With WC, we obtain for CdMg2CaO4 (space group Cmmm, no. 65) (remark: doubtful: it includes the strain energy of another functional's geometry) an energy of mixing ΔE_mix (reference states: Mg3CdO4 and Ca3CdO4, both in space group Cmmm) of 91.53 meV/atom.